Bi2Ga2Se5 in P-3m1 was studied in r2SCAN+rVV10, where its transmittance of daylight through a film 10 nm thick equals 15 %, its plasmonic quality −ε1/ε2 at 1550 nm equals 0.00, its reflectance at 1550 nm equals 45 % and its contrast of the reflectance between polarisations at 1550 nm equals 0 points.
Within r²SCAN, Ba₄InO in Cmcm is found to have a transmittance of daylight through a film 10 nm thick of 43 %, a plasmonic quality −ε1/ε2 at 633 nm of 0.08, a reflectance at 633 nm of 45 % and a contrast of the reflectance between polarisations at 633 nm of 3 points.
VTe5 in Cmcm was studied in r2SCAN+rVV10, where its transmittance of daylight through a film 10 nm thick equals 36 %, its plasmonic quality −ε1/ε2 at 633 nm equals 0.00, its reflectance at 633 nm equals 45 %, its contrast of the reflectance between polarisations at 633 nm equals 26 points, its mean ε2 of the transitions between bands from 800 to 2500 nm equals 36.5 and its mean absorption of a small sphere in water from 700 to 1350 nm equals 4.1 μm² per μm³.
In₂BiAs in I4̄2d was studied in r2SCAN+rVV10, where its transmittance of daylight through a film 10 nm thick equals 34 %, its plasmonic quality −ε1/ε2 at 1064 nm equals 0.00, its reflectance at 1064 nm equals 42 % and its contrast of the reflectance between polarisations at 1064 nm equals 1 points.
Within r²SCAN, Ag₂CuAsTe₄ in I4̄ is found to have a transmittance of daylight through a film 10 nm thick of 37 %, a plasmonic quality −ε1/ε2 at 633 nm of 0.00, a reflectance at 633 nm of 36 %, a contrast of the reflectance between polarisations at 633 nm of 8 points and a redness a* less yellowness b* of -7.0.
Within r2SCAN+rVV10, BiSb₂Te₃ in P3̄m1 is found to have a transmittance of daylight through a film 10 nm thick of 7 %, a plasmonic quality −ε1/ε2 at 1550 nm of 0.00, a reflectance at 1550 nm of 57 % and a contrast of the reflectance between polarisations at 1550 nm of 2 points.
Co₂GeSi in P2₁ was studied in r²SCAN, where its transmittance of daylight through a film 10 nm thick equals 26 %, its plasmonic quality −ε1/ε2 at 633 nm equals 0.00, its reflectance at 633 nm equals 49 % and its contrast of the reflectance between polarisations at 633 nm equals 0 points.
bismuth nickelate (BiNiO₃) in P2₁/c was studied in r2SCAN+rVV10, where its transmittance of daylight through a film 10 nm thick equals 55 %, its plasmonic quality −ε1/ε2 at 633 nm equals 0.00, its reflectance at 633 nm equals 31 %, its contrast of the reflectance between polarisations at 633 nm equals 4 points, its mean ε2 of the transitions between bands from 800 to 2500 nm equals 18.2 and its mean absorption of a small sphere in water from 700 to 1350 nm equals 8.5 μm² per μm³.
Within r²SCAN, MoSi2-type FeAl₂ in I4/mmm is found to have a transmittance of daylight through a film 10 nm thick of 16 %, a plasmonic quality −ε1/ε2 at 633 nm of 0.00, a reflectance at 633 nm of 52 %, a contrast of the reflectance between polarisations at 633 nm of 3 points and a redness a* less yellowness b* of 2.7.
ZnCr2Te4 in Fd-3m was studied in r²SCAN, where its transmittance of daylight through a film 10 nm thick equals 35 %, its plasmonic quality −ε1/ε2 at 532 nm equals 0.00, its reflectance at 532 nm equals 40 % and its contrast of the reflectance between polarisations at 532 nm equals 0 points.
Within r2SCAN+rVV10, Hg5Se4S in R3m is found to have a transmittance of daylight through a film 10 nm thick of 47 %, a plasmonic quality −ε1/ε2 at 1064 nm of 0.00, a reflectance at 1064 nm of 29 % and a contrast of the reflectance between polarisations at 1064 nm of 0 points.
NiSbO₄ in I4₁md was studied in r²SCAN, where its transmittance of daylight through a film 10 nm thick equals 80 %, its plasmonic quality −ε1/ε2 at 633 nm equals 0.00, its reflectance at 633 nm equals 9 %, its contrast of the reflectance between polarisations at 633 nm equals 11 points, its mean ε2 of the transitions between bands from 800 to 2500 nm equals 11.0 and its mean absorption of a small sphere in water from 700 to 1350 nm equals 15.1 μm² per μm³.